First-principles data

PBEsol run on CaTlScN₂ (R3m, no. 160) finished: formation energy = -0.9 eV/atom
PBE run on Cd₈Te₃Se₅ (Cm, no. 8) finished: formation energy = -0.6 eV/atom
LDA run on MgTiO₃ (C2/m, no. 12) (remark: doubtful: it includes the strain energy of another functional's geometry) finished: formation energy = -3.1 eV/atom; vs measured: MgTiO3 (R-3): formation enthalpy = -1572.6 kJ/mol, or -3.2597 eV/atom (298.15 K, solution calorimetry)
MACE-MPA-0 (machine-learned potential) run on SnGeSi₂O₈ (P1, no. 1) finished: formation energy = -2.3 eV/atom
LDA run on Hf₃Zn₂CoGa₃ (P-6, no. 174) (remark: doubtful: it includes the strain energy of another functional's geometry) finished: formation energy = -0.4 eV/atom
MS2 run on GeSiO₄ (Pmmm, no. 47) (remark: doubtful: it includes the strain energy of another functional's geometry) finished: formation energy = -2.1 eV/atom
rSCAN run on K₂TeCl₆ (Fm-3m, no. 225) (remark: doubtful: it includes the strain energy of another functional's geometry) finished: formation energy = -1.4 eV/atom
PBE run on CsNaF₂ (R-3m, no. 166) finished: formation energy = -2.6 eV/atom
rev-vdW-DF2 run on KNaAlGaTe₄ (I222, no. 23) finished: formation energy = -0.7 eV/atom
LDA run on MgPb4SnSe5S (Pm) finished: formation energy = -0.7 eV/atom
r2SCAN+rVV10 run on Hf₂TiC₃ (P2/m, no. 10) (remark: doubtful: it includes the strain energy of another functional's geometry) finished: formation energy = -1.1 eV/atom
PBE run on Ba₂AlAs (Amm2, no. 38) finished: formation energy = -0.6 eV/atom
PET-OMAD-S (machine-learned potential) run on K₂Au₈SnGe₃ (Fmm2, no. 42) finished: formation energy = -0.1 eV/atom
SevenNet-0 (machine-learned potential) run on Ge₃ZnO₄ (Pmm2, no. 25) (remark: doubtful: it includes the strain energy of another functional's geometry) finished: formation energy = -1.1 eV/atom
PET-MAD-S 1.6+D3(BJ) (machine-learned potential) run on HfSnSeS₃, 2D slab finished: formation energy = -1.1 eV/atom
PET-MAD-S 1.6 (machine-learned potential) run on HfSiC₂ (Cm, no. 8) finished: formation energy = -0.2 eV/atom
PBEsol run on Hg3Zn3Te5Se (P31m) finished: formation energy = -0.3 eV/atom
MACE-MPA-0 (machine-learned potential) run on CoNi₄Al₅ (P4/m, no. 83) finished: formation energy = -0.6 eV/atom
PET-OMAD-S (machine-learned potential) run on Zr₃MoC₄ (C2/m, no. 12) finished: formation energy = -0.7 eV/atom
r2SCAN run on In₃PAsSb (Imm2, no. 44) (remark: doubtful: it includes the strain energy of another functional's geometry) finished: formation energy = -0.3 eV/atom
PBE+D3 run on CaCdI₄ (P2/m, no. 10) (remark: doubtful: it includes the strain energy of another functional's geometry) finished: formation energy = -1.5 eV/atom
PET-MAD-S 1.6 (machine-learned potential) run on Al₆P₂As₃Sb (Cm, no. 8) finished: formation energy = -0.6 eV/atom
PBEsol run on La₂Ru₆SiGe₃ (P-6m2, no. 187) finished: formation energy = -0.5 eV/atom
RPBE run on Rb₂Mg₂Br₃I₃ (P-6m2, no. 187) finished: formation energy = -1.5 eV/atom
MACE-MPA-0 (machine-learned potential) run on BaEuTi₂O₆ (P4/mmm, no. 123) finished: formation energy = -3.3 eV/atom
r2SCAN+rVV10 run on alpha-GeSe (Pnma, no. 62) (remark: doubtful: it includes the strain energy of another functional's geometry) finished: formation energy = -0.2 eV/atom; vs measured: formation enthalpy = -50.3 kJ/mol (298.15 K)
PET-OMAD-S (machine-learned potential) run on vacancy-ordered double perovskite Rb2SnBr6 (Fm-3m) finished: formation energy = -1.3 eV/atom
PBE run on Cd₂Zn₃S₅ (R3m, no. 160) finished: formation energy = -0.7 eV/atom
PBEsol run on TiAlO₃ (R3c, no. 161) finished: formation energy = -2.9 eV/atom
PBEsol run on WMoN₂ (P3m1, no. 156) finished: formation energy = -0.2 eV/atom
PBE run on PtNiAlAs (Pmn2₁, no. 31) finished: formation energy = -0.5 eV/atom
SevenNet-0 (machine-learned potential) run on TiSe (Pnma, no. 62) finished: formation energy = -1.1 eV/atom; vs measured: TiSe (phase not stated): formation enthalpy = -222 kJ/mol (298.15 K, provisional value, uncertainty 42 kJ/mol, phase homogeneity range uncertain, calorimetry)